1. KCa(NH2)3 [P21/c], (100) surface, ending in half a plane of H over half a plane of H and N: DFT (r2SCAN) Δz of surface H (positive away from the slab center) -0.07 Å